DFT results

[HSE06, without spin-orbit coupling] BeB2C2 (Pmmn): calculated band gap in the photodiode = 1.08 eV
[HSE06, without spin-orbit coupling] monoclinic Cu2SiS3 (Cc): calculated band gap in the photodiode = 2.52 eV
[HSE06, with r²SCAN's spin-orbit correction] BaGe7N10 (Pc): calculated band gap in the photodiode = 3.85 eV
[HSE06, with r²SCAN's spin-orbit correction] PbYCuS3 (Pnma): calculated band gap in the photodiode = 2.09 eV
[HSE06, with r²SCAN's spin-orbit correction] monoclinic Li2ZrO3 (C2/c): calculated band gap in the photodiode = 5.52 eV
[HSE06, with r²SCAN's spin-orbit correction] Ba2YInTe5 (Cmc21): calculated band gap in the photodiode = 1.17 eV
[HSE06, with r²SCAN's spin-orbit correction] Sb2TeSe2 (R-3m), wavelength: 780, thickness: 2500, diameter: 30, bias: 5, gap: HSE06, bands: semilocal, permittivity: 80 (remark: with an input set by hand): calculated band gap in the photodiode = 0.50 eV
[HSE06, with r²SCAN's spin-orbit correction] Ba2ZnSe3 (Pnma): calculated band gap in the photodiode = 2.50 eV
[HSE06, without spin-orbit coupling] Na2ZnSiO4 (Pc): calculated band gap in the photodiode = 5.06 eV
[HSE06, without spin-orbit coupling] PrY3S6 (P21/m) (remark: 4f levels left out): calculated band gap in the photodiode = 1.81 eV
[HSE06, with r²SCAN's spin-orbit correction] ScVTe2O8 (P21/c): calculated band gap in the photodiode = 3.99 eV
[HSE06, with r²SCAN's spin-orbit correction] Mg2As2O7 (C2): calculated band gap in the photodiode = 5.52 eV
[HSE06, with r²SCAN's spin-orbit correction] ilmenite NaBiO3 (R-3): calculated band gap in the photodiode = 2.68 eV
[HSE06, without spin-orbit coupling] VBO4 (I-4): calculated band gap in the photodiode = 4.50 eV
[HSE06, with r²SCAN's spin-orbit correction] AgZn2InTe4 (I-42m): calculated band gap in the photodiode = 1.23 eV
[HSE06, without spin-orbit coupling] MgB2C2 (Pnnm): calculated band gap in the photodiode = 2.20 eV